First-principles data

1. TiNb7N12 (Pm), compare: mixture: DFT (LDA) V0 (LDA) 9.51 Å³ per atom, E_f (LDA) -1.376 eV atom⁻¹